3-layer InSe with AbbA BccB CaaC stacking, site letters run upward, cations lowercase and anions uppercase, doped between two symmetric gate electrodes, Fermi statistics at 300 K, nuclei fixed | rev-vdW-DF2 with spin-orbit coupling (remark: not checked against measurements) | fraction of carriers in layer 1 from the bottom at an electron density of 1×10¹³ cm⁻² 0.31 | fraction of carriers in layer 2 from the bottom at an electron density of 1×10¹³ cm⁻² 0.36 | fraction of carriers in layer 3 from the bottom at an electron density of 1×10¹³ cm⁻² 0.34 | fraction of carriers in layer 1 from the bottom at an electron density of 3×10¹³ cm⁻² 0.32 | fraction of carriers in layer 2 from the bottom at an electron density of 3×10¹³ cm⁻² 0.34 | fraction of carriers in layer 3 from the bottom at an electron density of 3×10¹³ cm⁻² 0.34
AbA BcB CaC van der Waals homostructure of 3 WSe₂ layers, site letters run upward, cations lowercase and anions uppercase, doped between two symmetric gate electrodes, Fermi statistics at 300 K, nuclei fixed | rev-vdW-DF2 with spin-orbit coupling (remark: not checked against measurements) | fraction of carriers in layer 1 from the bottom at an electron density of 1×10¹³ cm⁻² 0.39 | fraction of carriers in layer 2 from the bottom at an electron density of 1×10¹³ cm⁻² 0.43 | fraction of carriers in layer 3 from the bottom at an electron density of 1×10¹³ cm⁻² 0.18 | fraction of carriers in layer 1 from the bottom at an electron density of 3×10¹³ cm⁻² 0.38 | fraction of carriers in layer 2 from the bottom at an electron density of 3×10¹³ cm⁻² 0.39 | fraction of carriers in layer 3 from the bottom at an electron density of 3×10¹³ cm⁻² 0.23